Relaxed structures from a DFT study of Zn substituting for Ni at the Σ9 (221)[1-10] symmetric tilt grain boundary in CsCl-type NiAl

They can include metastable forms and reference structures, such as a clean host or a free molecule. Learned potentials proposed many of the starting structures, and made any amorphous part.

A periodic cell (Al84Ni83Zn), relaxed in r2SCAN with the first 21 atoms held:
168
Lattice="6.075 6.075 0 -6.075 6.075 0 0 0 27.7289" pbc="T T T"
Al -4.05 4.291 0.31
Al 0 4.291 0.31
Al 4.05 4.291 0.31
Ni 0 2.107 1.282
Ni -4.05 6.519 1.345
Ni 0 6.519 1.345
Ni 4.05 6.519 1.345
Ni -2.025 8.182 1.282
Ni 2.025 8.182 1.282
Ni -2.025 4.365 26.165
Ni 2.025 4.366 26.165
Ni 0 10.44 26.165
Ni -4.05 5.968 26.339
Ni 0 5.968 26.339
Ni 4.05 5.968 26.339
Al -2.025 2.268 27.45
Al 2.025 2.268 27.45
Al 0 8.343 27.45
Al 0 0.327 27.491
Al -2.025 6.402 27.491
Al 2.025 6.402 27.491
Al -2.025 5.575 2.277
Al 2.025 5.575 2.277
Al 0 11.65 2.277
Al -2.026 2.731 2.742
Al 2.025 2.731 2.742
Ni -4.053 4.198 2.735
Ni -0.002 4.199 2.733
Ni 4.049 4.198 2.735
Al -0.001 8.805 2.742
Ni -0.001 1.579 3.652
Ni -2.026 7.653 3.653
Ni 2.025 7.653 3.653
Al -4.051 6.252 3.999
Al 0 6.251 4.001
Al 4.05 6.252 3.999
Ni -2.027 4.799 4.525
Ni 2.024 4.799 4.525
Ni -0.002 10.873 4.526
Al -0.001 3.511 5.029
Al -2.026 9.584 5.031
Al 2.024 9.584 5.03
Ni -2.025 2.154 5.429
Ni 2.023 2.154 5.429
Ni -0.001 8.228 5.43
Al -0.001 0.791 5.943
Al -2.026 6.866 5.945
Al 2.024 6.866 5.945
Ni -4.052 5.53 6.4
Ni -0.001 5.53 6.404
Ni 4.051 5.53 6.4
Al -2.027 4.173 6.901
Al 2.024 4.173 6.901
Al -0.002 10.246 6.902
Ni -0.002 2.819 7.384
Ni -2.027 8.892 7.389
Ni 2.022 8.892 7.389
Al -4.052 7.558 7.827
Al -0.002 7.559 7.828
Al 4.047 7.558 7.827
Ni -0.002 0.123 8.344
Ni -2.028 6.198 8.351
Ni 2.024 6.198 8.351
Al -4.053 4.847 8.771
Al -0.003 4.846 8.776
Al 4.048 4.846 8.771
Ni -2.029 3.533 9.286
Ni 2.024 3.533 9.286
Ni -0.002 9.61 9.292
Al -0.003 2.112 9.759
Al -2.026 8.186 9.771
Al 2.02 8.186 9.771
Ni -4.054 6.825 10.134
Ni -0.003 6.831 10.134
Ni 4.048 6.825 10.133
Al -2.03 5.576 10.879
Al 2.023 5.576 10.879
Al -0.003 11.656 10.879
Ni -4.053 4.111 11.07
Ni -0.003 4.101 11.074
Ni 4.049 4.111 11.07
Al -2.031 2.78 11.609
Al 2.022 2.78 11.609
Al -0.004 8.872 11.623
Ni -0.005 1.742 12.284
Ni -2.02 7.802 12.328
Ni 2.01 7.803 12.329
Ni -0.005 6.153 12.433
Ni -4.046 6.193 12.461
Ni 4.037 6.193 12.46
Al -2.121 9.921 13.515
Al 2.111 9.921 13.514
Al -0.005 3.817 13.583
Al -2.016 5.768 13.632
Al 2.007 5.768 13.633
Al -0.005 11.927 13.613
Al -0.005 7.79 14.118
Al -4.044 7.879 14.17
Al 4.034 7.879 14.17
Ni -2.046 3.99 15.163
Ni 2.037 3.99 15.163
Ni -4.091 5.622 15.203
Ni -0.004 5.633 15.231
Ni 4.083 5.622 15.203
Zn -0.005 10.043 15.224
Al -2.038 6.591 16.144
Al 2.031 6.591 16.144
Al -0.003 0.575 16.158
Al -0.003 3.372 16.622
Ni -4.065 7.955 16.604
Ni -0.002 7.981 16.576
Ni 4.061 7.955 16.604
Al -2.092 9.409 16.755
Al 2.086 9.41 16.754
Ni -1.999 4.534 17.544
Ni 1.996 4.535 17.544
Ni -0.002 10.605 17.544
Al -4.049 5.915 17.886
Al -0.003 5.93 17.884
Al 4.044 5.915 17.886
Ni -0.003 1.284 18.417
Ni -2.028 7.358 18.4
Ni 2.022 7.359 18.4
Al -2.024 2.581 18.909
Al 2.019 2.581 18.909
Al -0.003 8.651 18.902
Ni -0.001 3.937 19.322
Ni -2.026 10.013 19.324
Ni 2.023 10.012 19.324
Al -2.027 5.296 19.836
Al 2.022 5.296 19.837
Al -0.002 11.372 19.84
Ni -4.053 6.632 20.288
Ni -0.002 6.635 20.288
Ni 4.05 6.632 20.288
Al -0.002 1.911 20.79
Al -2.028 7.985 20.784
Al 2.023 7.985 20.784
Ni -2.026 3.263 21.271
Ni 2.021 3.263 21.271
Ni -0.002 9.336 21.268
Al -4.052 4.6 21.717
Al -0.002 4.601 21.715
Al 4.048 4.6 21.717
Ni -2.028 5.957 22.238
Ni 2.022 5.958 22.238
Ni -0.003 12.032 22.245
Al -4.052 7.307 22.661
Al -0.002 7.307 22.661
Al 4.048 7.307 22.661
Ni -0.002 2.547 23.177
Ni -2.027 8.62 23.174
Ni 2.023 8.62 23.174
Al -2.027 3.961 23.649
Al 2.024 3.961 23.649
Al -0.002 10.034 23.649
Ni -4.053 5.317 24.028
Ni -0.002 5.318 24.027
Ni 4.049 5.317 24.028
Al -0.001 0.501 24.753
Al -2.027 6.576 24.751
Al 2.024 6.576 24.751
Ni -4.053 8.043 24.965
Ni -0.002 8.042 24.965
Ni 4.048 8.043 24.965
Al -0.001 3.278 25.513
Al -2.026 9.352 25.512
Al 2.024 9.352 25.512

A periodic cell (Al84Ni83Zn), relaxed in r2SCAN with the first 21 atoms held:
168
Lattice="6.075 6.075 0 -6.075 6.075 0 0 0 27.7289" pbc="T T T"
Al -4.05 4.291 0.31
Al 0 4.291 0.31
Al 4.05 4.291 0.31
Ni 0 2.107 1.282
Ni -4.05 6.519 1.345
Ni 0 6.519 1.345
Ni 4.05 6.519 1.345
Ni -2.025 8.182 1.282
Ni 2.025 8.182 1.282
Ni -2.025 4.365 26.165
Ni 2.025 4.366 26.165
Ni 0 10.44 26.165
Ni -4.05 5.968 26.339
Ni 0 5.968 26.339
Ni 4.05 5.968 26.339
Al -2.025 2.268 27.45
Al 2.025 2.268 27.45
Al 0 8.343 27.45
Al 0 0.327 27.491
Al -2.025 6.402 27.491
Al 2.025 6.402 27.491
Al -2.025 5.587 2.283
Al 2.025 5.587 2.283
Al 0 11.663 2.282
Al -2.025 2.739 2.74
Al 2.024 2.74 2.739
Ni -4.052 4.207 2.737
Ni -0.002 4.206 2.736
Ni 4.048 4.207 2.737
Al -0.001 8.814 2.738
Ni 0 1.594 3.659
Ni -2.026 7.671 3.657
Ni 2.024 7.671 3.658
Al -4.05 6.266 4.003
Al 0 6.264 4.003
Al 4.049 6.266 4.003
Ni -2.027 4.817 4.532
Ni 2.024 4.817 4.532
Ni -0.001 10.893 4.53
Al -0.001 3.529 5.034
Al -2.025 9.604 5.035
Al 2.024 9.604 5.035
Ni -2.027 2.174 5.432
Ni 2.025 2.174 5.432
Ni -0.001 8.25 5.423
Al -0.001 0.812 5.949
Al -2.025 6.887 5.947
Al 2.024 6.887 5.947
Ni -4.051 5.549 6.41
Ni -0.001 5.546 6.411
Ni 4.049 5.549 6.41
Al -2.027 4.193 6.912
Al 2.024 4.193 6.912
Al -0.002 10.27 6.907
Ni -0.002 2.843 7.391
Ni -2.026 8.918 7.393
Ni 2.021 8.918 7.394
Al -4.052 7.584 7.829
Al -0.002 7.584 7.819
Al 4.048 7.584 7.829
Ni -0.002 0.153 8.35
Ni -2.028 6.225 8.348
Ni 2.023 6.225 8.348
Al -4.059 4.874 8.789
Al -0.003 4.867 8.789
Al 4.054 4.874 8.789
Ni -2.029 3.555 9.307
Ni 2.025 3.556 9.307
Ni -0.002 9.627 9.291
Al -0.003 2.154 9.772
Al -2.031 8.213 9.772
Al 2.024 8.213 9.773
Ni -4.07 6.883 10.14
Ni -0.003 6.868 10.121
Ni 4.065 6.883 10.139
Al -2.089 5.586 10.825
Al 2.082 5.587 10.826
Al -0.004 11.68 10.871
Ni -4.06 4.112 11.101
Ni -0.003 4.147 11.114
Ni 4.054 4.112 11.1
Al -0.004 8.945 11.638
Al -2.034 2.82 11.653
Al 2.025 2.82 11.652
Ni -0.005 1.73 12.297
Ni -2.004 7.775 12.306
Ni 1.993 7.775 12.308
Ni -4.065 6.203 12.45
Zn -0.006 6.212 12.395
Ni 4.055 6.204 12.449
Al -0.006 3.742 13.643
Al -2.013 9.884 13.594
Al 2.003 9.884 13.594
Al -0.005 11.845 13.627
Al -2.11 5.745 13.658
Al 2.1 5.747 13.659
Al -4.043 7.859 14.181
Al -0.003 7.933 14.224
Al 4.033 7.859 14.181
Ni -0.005 5.661 15.145
Ni -2.026 3.971 15.159
Ni 2.016 3.972 15.159
Ni -4.064 5.638 15.227
Ni 4.054 5.638 15.227
Ni -0.005 10.084 15.177
Al -0.004 0.506 16.16
Al -2.021 6.559 16.159
Al 2.013 6.559 16.159
Al -0.003 3.35 16.631
Ni -0.003 7.943 16.623
Ni -4.048 7.952 16.612
Ni 4.042 7.952 16.612
Al -2.027 9.419 16.624
Al 2.02 9.419 16.624
Ni -2.03 4.487 17.543
Ni 2.026 4.487 17.543
Ni -0.002 10.573 17.544
Al -4.053 5.896 17.883
Al -0.004 5.887 17.885
Al 4.047 5.896 17.883
Ni -0.003 1.275 18.41
Ni -2.025 7.342 18.405
Ni 2.018 7.342 18.406
Al -2.031 2.556 18.915
Al 2.025 2.556 18.915
Al -0.003 8.635 18.916
Ni -0.002 3.912 19.317
Ni -2.026 9.992 19.316
Ni 2.022 9.992 19.316
Al -2.027 5.275 19.831
Al 2.022 5.275 19.831
Al -0.003 11.355 19.832
Ni -4.05 6.613 20.287
Ni -0.002 6.612 20.286
Ni 4.045 6.613 20.288
Al -0.003 1.893 20.789
Al -2.027 7.969 20.787
Al 2.021 7.969 20.787
Ni -2.028 3.246 21.273
Ni 2.022 3.246 21.274
Ni -0.003 9.324 21.272
Al -4.052 4.584 21.714
Al -0.003 4.583 21.714
Al 4.046 4.584 21.714
Ni -2.028 5.941 22.236
Ni 2.021 5.941 22.236
Ni -0.004 12.016 22.238
Al -4.052 7.291 22.663
Al -0.003 7.292 22.662
Al 4.047 7.291 22.663
Ni -0.003 2.532 23.176
Ni -2.028 8.608 23.175
Ni 2.023 8.608 23.175
Al -2.027 3.949 23.649
Al 2.023 3.949 23.649
Al -0.002 10.024 23.649
Ni -4.053 5.303 24.03
Ni -0.003 5.304 24.029
Ni 4.047 5.303 24.03
Al -0.002 0.493 24.749
Al -2.027 6.568 24.749
Al 2.023 6.568 24.749
Ni -4.053 8.037 24.966
Ni -0.003 8.036 24.965
Ni 4.047 8.037 24.966
Al -0.001 3.269 25.515
Al -2.026 9.343 25.515
Al 2.024 9.343 25.515

A periodic cell (Al84Ni83Zn), relaxed in r2SCAN with the first 21 atoms held:
168
Lattice="6.075 6.075 0 -6.075 6.075 0 0 0 27.7289" pbc="T T T"
Al -4.05 4.291 0.31
Al 0 4.291 0.31
Al 4.05 4.291 0.31
Ni 0 2.107 1.282
Ni -4.05 6.519 1.345
Ni 0 6.519 1.345
Ni 4.05 6.519 1.345
Ni -2.025 8.182 1.282
Ni 2.025 8.182 1.282
Ni -2.025 4.365 26.165
Ni 2.025 4.366 26.165
Ni 0 10.44 26.165
Ni -4.05 5.968 26.339
Ni 0 5.968 26.339
Ni 4.05 5.968 26.339
Al -2.025 2.268 27.45
Al 2.025 2.268 27.45
Al 0 8.343 27.45
Al 0 0.327 27.491
Al -2.025 6.402 27.491
Al 2.025 6.402 27.491
Al -2.025 5.588 2.283
Al 2.025 5.585 2.28
Al 0 11.662 2.282
Al -2.024 2.739 2.739
Al 2.025 2.736 2.74
Ni -4.052 4.208 2.732
Ni -0.001 4.205 2.737
Ni 4.047 4.205 2.737
Al -0.001 8.814 2.739
Ni -0.001 1.592 3.662
Ni -2.025 7.667 3.662
Ni 2.025 7.67 3.655
Al -4.05 6.263 4.007
Al 0.001 6.266 4.002
Al 4.048 6.266 4.002
Ni -2.021 4.82 4.533
Ni 2.024 4.812 4.528
Ni -0.006 10.895 4.533
Al 0.001 3.527 5.037
Al -2.026 9.602 5.037
Al 2.025 9.61 5.023
Ni -2.025 2.175 5.429
Ni 2.025 2.168 5.433
Ni -0.001 8.25 5.429
Al 2.025 6.887 5.941
Al -0.001 0.809 5.955
Al -2.025 6.884 5.955
Ni -4.05 5.545 6.422
Ni 0.004 5.55 6.409
Ni 4.045 5.55 6.409
Al -2.023 4.195 6.913
Al 2.024 4.188 6.905
Al -0.005 10.27 6.913
Ni 0.001 2.838 7.394
Ni -2.03 8.913 7.395
Ni 2.023 8.929 7.356
Al -4.052 7.576 7.834
Al -0.006 7.584 7.829
Al 4.052 7.585 7.83
Ni 2.023 6.218 8.333
Ni 0.002 0.145 8.367
Ni -2.03 6.219 8.367
Al -4.052 4.87 8.812
Al -0.003 4.873 8.785
Al 4.048 4.873 8.785
Ni 2.023 3.543 9.292
Ni -2.024 3.567 9.309
Ni -0.005 9.641 9.31
Al 2.023 8.227 9.689
Al -0.001 2.146 9.776
Al -2.029 8.221 9.776
Ni 0.003 6.871 10.144
Ni 4.043 6.871 10.144
Ni -4.052 6.885 10.155
Al 2.022 5.558 10.812
Al -2.032 5.607 10.883
Al 0.001 11.682 10.883
Ni 0.019 4.15 11.103
Ni 4.026 4.149 11.103
Ni 2.022 10.124 11.139
Al 2.021 2.818 11.645
Al -1.959 2.857 11.634
Al -0.075 8.931 11.634
Ni 0.01 1.726 12.322
Zn 2.02 7.75 12.318
Ni -2.045 7.801 12.322
Ni -4.055 6.183 12.46
Ni 0.031 6.242 12.482
Ni 4.009 6.241 12.482
Al -0.004 3.82 13.596
Al 2.02 5.635 13.633
Al -2.024 5.768 13.632
Al -2.031 9.895 13.595
Al 2.02 9.972 13.633
Al -0.01 11.843 13.631
Al -4.055 7.864 14.179
Al -0.149 7.88 14.221
Al 4.189 7.88 14.22
Ni -2.031 3.985 15.154
Ni 2.02 3.954 15.185
Ni -0.002 5.645 15.206
Ni 4.043 5.646 15.206
Ni -4.055 5.661 15.248
Ni -0.004 10.06 15.154
Al 2.021 6.574 16.142
Al -0.007 0.498 16.165
Al -2.026 6.572 16.165
Al -0.008 3.345 16.626
Ni -4.053 7.952 16.622
Ni 0.001 7.953 16.623
Ni 4.043 7.954 16.622
Al -2.023 9.42 16.627
Al 2.022 9.422 16.619
Ni -2.03 4.493 17.537
Ni 2.023 4.49 17.539
Ni 0 10.568 17.536
Al -4.053 5.897 17.887
Al -0.001 5.894 17.88
Al 4.044 5.894 17.88
Ni -0.005 1.27 18.415
Ni -2.027 7.345 18.415
Ni 2.022 7.347 18.4
Al -2.029 2.562 18.917
Al 2.022 2.56 18.918
Al -0.002 8.637 18.917
Ni -0.003 3.917 19.314
Ni -2.026 9.992 19.314
Ni 2.023 9.994 19.32
Al -2.027 5.278 19.83
Al 2.022 5.279 19.829
Al -0.003 11.353 19.83
Ni -4.052 6.615 20.289
Ni -0.002 6.615 20.285
Ni 4.048 6.615 20.285
Al -0.003 1.896 20.79
Al -2.027 7.971 20.79
Al 2.022 7.969 20.785
Ni -2.029 3.25 21.274
Ni 2.022 3.25 21.274
Ni -0.002 9.324 21.274
Al -4.053 4.585 21.715
Al -0.003 4.586 21.713
Al 4.047 4.585 21.713
Ni -2.03 5.942 22.236
Ni 2.021 5.942 22.234
Ni -0.003 12.017 22.236
Al -4.053 7.293 22.664
Al -0.003 7.292 22.662
Al 4.047 7.293 22.662
Ni -0.003 2.534 23.176
Ni -2.027 8.609 23.176
Ni 2.022 8.609 23.175
Al -2.027 3.95 23.649
Al 2.023 3.951 23.649
Al -0.002 10.025 23.65
Ni -4.053 5.304 24.03
Ni -0.003 5.305 24.029
Ni 4.047 5.305 24.029
Al -0.002 0.494 24.749
Al -2.027 6.569 24.749
Al 2.023 6.569 24.748
Ni -4.053 8.038 24.966
Ni -0.003 8.037 24.965
Ni 4.047 8.037 24.965
Al -0.001 3.27 25.515
Al -2.026 9.345 25.515
Al 2.024 9.344 25.515

A periodic cell (Al84Ni83Zn), relaxed in r2SCAN with the first 21 atoms held:
168
Lattice="6.075 6.075 0 -6.075 6.075 0 0 0 27.7289" pbc="T T T"
Al -4.05 4.291 0.31
Al 0 4.291 0.31
Al 4.05 4.291 0.31
Ni 0 2.107 1.282
Ni -4.05 6.519 1.345
Ni 0 6.519 1.345
Ni 4.05 6.519 1.345
Ni -2.025 8.182 1.282
Ni 2.025 8.182 1.282
Ni -2.025 4.365 26.165
Ni 2.025 4.366 26.165
Ni 0 10.44 26.165
Ni -4.05 5.968 26.339
Ni 0 5.968 26.339
Ni 4.05 5.968 26.339
Al -2.025 2.268 27.45
Al 2.025 2.268 27.45
Al 0 8.343 27.45
Al 0 0.327 27.491
Al -2.025 6.402 27.491
Al 2.025 6.402 27.491
Al -2.024 5.581 2.28
Al 2.025 5.583 2.279
Al -0.001 11.656 2.28
Al -2.025 2.734 2.741
Al 2.024 2.735 2.738
Ni -4.052 4.201 2.734
Ni -0.002 4.203 2.735
Ni 4.048 4.202 2.735
Al -0.001 8.809 2.741
Ni -0.001 1.586 3.658
Ni -2.026 7.661 3.658
Ni 2.024 7.663 3.656
Al -4.05 6.26 3.991
Al 0 6.259 4.003
Al 4.049 6.259 4.003
Ni -2.025 4.809 4.53
Ni 2.024 4.807 4.526
Ni -0.003 10.884 4.53
Al -0.001 3.52 5.03
Al -2.025 9.595 5.03
Al 2.024 9.594 5.033
Ni -2.025 2.167 5.43
Ni 2.024 2.157 5.431
Ni -0.001 8.242 5.431
Al -0.005 0.797 5.948
Al -2.021 6.871 5.948
Al 2.024 6.878 5.946
Ni -4.05 5.547 6.378
Ni 0.002 5.534 6.412
Ni 4.047 5.534 6.412
Al -2.024 4.181 6.915
Al 2.023 4.173 6.898
Al -0.004 10.256 6.916
Ni 0.007 2.819 7.377
Ni -2.037 8.894 7.377
Ni 2.022 8.914 7.393
Al -4.052 7.569 7.836
Al -0.002 7.578 7.826
Al 4.047 7.579 7.825
Ni 2.023 6.176 8.334
Ni -0.005 0.143 8.363
Ni -2.024 6.217 8.363
Al -4.052 4.89 8.729
Al -0.012 4.841 8.779
Al 4.057 4.841 8.78
Ni -2.06 3.568 9.345
Ni 2.023 3.554 9.296
Ni 0.032 9.642 9.346
Al 2.022 8.161 9.731
Al -0.003 2.139 9.765
Al -2.027 8.213 9.765
Ni 0.031 6.834 10.109
Ni 4.014 6.835 10.109
Ni -4.052 6.862 10.155
Al 2.022 5.591 10.896
Al -1.96 5.653 10.878
Al -0.072 11.728 10.879
Ni -0.015 4.12 11.103
Ni 4.06 4.119 11.103
Zn -4.053 4.142 11.194
Al -1.947 2.69 11.634
Al 2.021 2.84 11.633
Al -0.086 8.763 11.635
Ni 2.021 7.857 12.321
Ni 0.065 1.717 12.352
Ni -2.099 7.792 12.353
Ni -4.054 6.148 12.476
Ni 0 6.225 12.464
Ni 4.041 6.224 12.464
Al 0.008 3.831 13.595
Al -2.026 5.743 13.635
Al 2.021 5.787 13.636
Al -2.042 9.906 13.595
Al -0.008 11.818 13.634
Al 2.02 9.837 13.75
Al -4.054 7.881 14.173
Al -0.042 7.881 14.191
Al 4.083 7.881 14.191
Ni -2.017 3.989 15.182
Ni 2.021 3.999 15.165
Ni -4.054 5.659 15.23
Ni -0.001 5.655 15.213
Ni 4.043 5.655 15.213
Ni -0.016 10.064 15.182
Al -0.005 0.509 16.156
Al -2.027 6.584 16.156
Al 2.022 6.585 16.16
Al 0 3.357 16.628
Ni -4.052 7.967 16.61
Ni -0.004 7.962 16.619
Ni 4.05 7.962 16.619
Al -2.031 9.431 16.629
Al 2.022 9.432 16.667
Ni -2.024 4.51 17.55
Ni 2.023 4.502 17.541
Ni -0.005 10.584 17.55
Al -4.053 5.911 17.884
Al -0.001 5.905 17.883
Al 4.045 5.905 17.883
Ni -0.004 1.277 18.411
Ni -2.027 7.352 18.411
Ni 2.022 7.356 18.41
Al -2.028 2.57 18.916
Al 2.022 2.567 18.912
Al -0.003 8.645 18.916
Ni -0.001 3.925 19.317
Ni -2.028 10 19.317
Ni 2.023 10.004 19.321
Al -2.026 5.287 19.836
Al 2.022 5.286 19.831
Al -0.003 11.362 19.836
Ni -4.052 6.623 20.288
Ni -0.001 6.623 20.287
Ni 4.047 6.623 20.287
Al -0.003 1.903 20.788
Al -2.027 7.977 20.788
Al 2.022 7.978 20.789
Ni -2.028 3.256 21.274
Ni 2.022 3.255 21.271
Ni -0.003 9.331 21.275
Al -4.053 4.592 21.717
Al -0.002 4.592 21.715
Al 4.046 4.591 21.715
Ni -2.028 5.949 22.238
Ni 2.021 5.948 22.236
Ni -0.004 12.024 22.238
Al -4.053 7.298 22.663
Al -0.002 7.298 22.663
Al 4.047 7.298 22.663
Ni -0.003 2.539 23.176
Ni -2.028 8.614 23.176
Ni 2.022 8.614 23.176
Al 2.023 3.954 23.649
Al -2.027 3.955 23.65
Al -0.002 10.029 23.65
Ni -4.053 5.309 24.03
Ni -0.002 5.309 24.03
Ni 4.047 5.309 24.029
Al 2.023 6.572 24.75
Al -0.002 0.497 24.75
Al -2.027 6.572 24.75
Ni -4.053 8.04 24.966
Ni -0.003 8.039 24.966
Ni 4.047 8.039 24.966
Al -0.001 3.272 25.514
Al -2.026 9.347 25.514
Al 2.024 9.347 25.514

A periodic cell (Al84Ni83Zn), relaxed in r2SCAN with the first 21 atoms held:
168
Lattice="6.075 6.075 0 -6.075 6.075 0 0 0 27.7289" pbc="T T T"
Al -4.05 4.291 0.31
Al 0 4.291 0.31
Al 4.05 4.291 0.31
Ni 0 2.107 1.282
Ni -4.05 6.519 1.345
Ni 0 6.519 1.345
Ni 4.05 6.519 1.345
Ni -2.025 8.182 1.282
Ni 2.025 8.182 1.282
Ni -2.025 4.365 26.165
Ni 2.025 4.366 26.165
Ni 0 10.44 26.165
Ni -4.05 5.968 26.339
Ni 0 5.968 26.339
Ni 4.05 5.968 26.339
Al -2.025 2.268 27.45
Al 2.025 2.268 27.45
Al 0 8.343 27.45
Al 0 0.327 27.491
Al -2.025 6.402 27.491
Al 2.025 6.402 27.491
Al -2.025 5.58 2.277
Al 2.025 5.58 2.278
Al 0 11.655 2.277
Al -2.026 2.735 2.739
Al 2.024 2.735 2.739
Ni -4.052 4.202 2.733
Ni -0.002 4.202 2.734
Ni 4.048 4.202 2.734
Al -0.001 8.81 2.739
Ni -0.001 1.585 3.653
Ni -2.025 7.66 3.653
Ni 2.024 7.66 3.653
Al -4.051 6.258 3.998
Al 0 6.258 3.998
Al 4.049 6.258 3.998
Ni -2.026 4.807 4.525
Ni 2.023 4.806 4.525
Ni -0.003 10.882 4.525
Al -0.001 3.517 5.03
Al -2.026 9.592 5.03
Al 2.024 9.594 5.027
Ni -2.026 2.164 5.426
Ni 2.024 2.161 5.426
Ni -0.001 8.239 5.426
Al -0.001 0.801 5.942
Al -2.025 6.875 5.942
Al 2.024 6.875 5.941
Ni -4.051 5.54 6.399
Ni 0 5.538 6.401
Ni 4.049 5.538 6.4
Al -2.026 4.183 6.901
Al 2.023 4.181 6.899
Al -0.002 10.258 6.901
Ni -0.003 2.828 7.387
Ni -2.026 8.902 7.387
Ni 2.023 8.905 7.381
Al -4.052 7.57 7.824
Al -0.001 7.57 7.822
Al 4.047 7.57 7.823
Ni -0.005 0.138 8.345
Ni -2.024 6.213 8.345
Ni 2.023 6.208 8.34
Al -4.053 4.86 8.769
Al -0.002 4.856 8.775
Al 4.047 4.856 8.775
Ni -2.027 3.547 9.287
Ni 2.023 3.546 9.283
Ni -0.002 9.622 9.287
Al -0.004 2.127 9.769
Al -2.027 8.202 9.769
Al 2.022 8.204 9.755
Ni -4.053 6.844 10.129
Ni 0.002 6.842 10.126
Ni 4.042 6.842 10.126
Al -2.029 5.594 10.86
Al 2.022 5.584 10.865
Al -0.002 11.669 10.86
Ni -4.052 4.126 11.069
Ni -0.01 4.121 11.086
Ni 4.055 4.121 11.086
Al -2.023 2.791 11.612
Al 2.021 2.808 11.597
Al -0.01 8.866 11.612
Ni 0.007 1.736 12.322
Ni -2.042 7.811 12.323
Ni 2.021 7.789 12.268
Ni 0.013 6.211 12.444
Ni 4.029 6.211 12.444
Ni -4.054 6.194 12.47
Al 2.021 9.848 13.505
Al 0.003 3.832 13.578
Al -1.98 5.753 13.582
Al 2.021 5.776 13.627
Al -2.036 9.907 13.578
Al -0.052 11.828 13.582
Al -4.055 7.94 14.12
Al -0.014 7.89 14.167
Al 4.054 7.89 14.167
Ni -2.061 4.013 15.157
Ni 2.021 3.996 15.164
Zn -4.054 5.566 15.25
Ni 0.005 5.654 15.192
Ni 4.038 5.654 15.192
Ni 0.027 10.088 15.157
Al -0.073 0.532 16.168
Al -1.959 6.607 16.168
Al 2.022 6.572 16.154
Al 0.001 3.358 16.616
Ni -4.052 7.888 16.558
Ni 0.012 7.972 16.608
Ni 4.034 7.972 16.608
Al -2.031 9.433 16.616
Al 2.023 9.372 16.736
Ni -2.024 4.513 17.549
Ni 2.024 4.509 17.54
Ni -0.003 10.588 17.549
Al 0.006 5.904 17.89
Al 4.038 5.905 17.89
Al -4.053 5.92 17.964
Ni -0.007 1.281 18.407
Ni 2.022 7.341 18.416
Ni -2.024 7.356 18.407
Al -2.029 2.568 18.917
Al 2.023 2.559 18.89
Al -0.001 8.643 18.917
Ni 0.001 3.917 19.31
Ni -2.029 9.992 19.31
Ni 2.023 9.996 19.338
Al -2.022 5.286 19.841
Al 2.023 5.278 19.835
Al -0.007 11.361 19.842
Ni -4.052 6.63 20.321
Ni 0.002 6.62 20.291
Ni 4.044 6.619 20.291
Al -0.005 1.901 20.788
Al -2.024 7.976 20.788
Al 2.023 7.972 20.794
Ni 2.022 3.249 21.262
Ni -2.031 3.254 21.276
Ni 0 9.328 21.276
Al -4.053 4.59 21.725
Al -0.002 4.587 21.713
Al 4.047 4.587 21.713
Ni -2.027 5.95 22.244
Ni 2.022 5.943 22.24
Ni -0.005 12.025 22.244
Al -4.052 7.302 22.674
Al -0.001 7.296 22.664
Al 4.046 7.296 22.664
Ni -0.006 2.539 23.178
Ni -2.024 8.614 23.178
Ni 2.023 8.611 23.182
Al 2.023 3.95 23.647
Al -2.027 3.954 23.652
Al -0.001 10.029 23.652
Ni -4.052 5.308 24.034
Ni -0.003 5.306 24.028
Ni 4.047 5.306 24.028
Al -0.003 0.497 24.752
Al -2.026 6.572 24.752
Al 2.023 6.569 24.751
Ni -4.053 8.041 24.97
Ni -0.002 8.039 24.967
Ni 4.046 8.039 24.967
Al -0.001 3.272 25.516
Al -2.026 9.347 25.516
Al 2.024 9.345 25.518
